Computed values

Calculations on an amorphous HfO2/amorphous InGaZnO4 heterostructure (interface number 1) with HSE06 (remark: one small model of the interface; this method missed its lab check) yield a valence band offset (VBM of amorphous InGaZnO4 less that of amorphous HfO2) of -0.26 eV and a conduction band offset (CBM of amorphous HfO2 less that of amorphous InGaZnO4) of 3.19 eV.

Calculations on a freestanding Hf0.5Zr0.5O2 membrane with (001) faces and 6 cation layers, derived from the tetragonal P42/nmc polymorph (indices based on a 3.6 × 3.6 × 5.2 Å unit cell, layered Hf/Zr ordering, 4 adsorbed H2O per face, 26 Å² surface cell) with r2SCAN on r2SCAN+rVV10 geometries (remark: the same calculation in r2SCAN+rVV10 missed its lab check; the film left that phase as it relaxed, and what it became depends on the search) yield an energy change from the bare film (per H2O taken up, negative if favorable) of -1.032 eV.

Calculations on the gas-phase ion-pair formation e⁻ + Htriaz → triaz⁺ + H⁻ + e⁻ (parent molecule: 1,3-diisopropyltriazene, triaz: the neutral radical of the 1,3-diisopropyltriazenido ligand) with B2GP-PLYP-D3(BJ)//ωB97X-D3(BJ) (remark: not checked against measurements) yield a thermochemical threshold energy at 0 K of 9.64 eV.

Calculations on B-doped wurtzite AlN with B on 8.33% of cation sites ((0001) film, εxx = εyy = -1%, single SQS cell (Al44B4N48), single ferroelectric domain) with LDA (remark: the same calculation in r2SCAN+rVV10 missed its lab check) yield a piezoelectric constant d33,f of a clamped film (along its normal) of 3.29 pm/V.